Calculated properties

Task: estimate the HSE06 on r2SCAN geometries result for a Ga atom (bonded to 4 O; 3.09 Å from the defect) at an O vacancy holding one H (charge +1; as H on metal; the missing O was bonded to 2 Ga and 1 Zn; nearest metals Zn at 1.9 Å, Ga at 2.0 Å, Ga at 3.1 Å, Zn at 3.3 Å and Zn at 3.5 Å) in amorphous Ga-Zn oxide (Ga:Zn = 1:1) (remark: such values missed their lab check; a learned potential made the glass).
Answer: quadrupole coupling C_Q of ⁷¹Ga 17.2 MHz

Q: What does DFT-r2SCAN give for a Ga atom (bonded to 5 O; to 4 O without the defect; 2.91 Å from the defect) at interstitial H (charge +1; as a hydroxyl; nearest metals Ga at 2.3 Å, Ga at 2.8 Å, Ga at 2.9 Å, Zn at 2.9 Å and Ga at 3.1 Å) in amorphous oxide of Ga and Zn in the atomic ratio 5:1 (remark: such values missed their lab check; a learned potential made the glass)?
A: The quadrupole coupling C_Q of ⁷¹Ga is 20.8 MHz and the field-gradient asymmetry η is 0.47.